Simulation summary

diamond cubic Si (space group #227), Hᵢ defect, charge 0, spin 1/2, about D3d symmetry, nucleus: Si with 4 Si at 2.36 Å, 6.64 Å from the atom with the most spin, mean of 2 alike / HSE06 (remark: this charge is never the stable one; probably depends on the cell's size; the isotropic part lacks core polarization) / eigenvalue of A(²⁹Si) closest to zero -6.72 MHz / middle principal silicon-29 HFC value by magnitude -6.72 MHz / largest-magnitude principal value of the ²⁹Si hyperfine tensor -6.85 MHz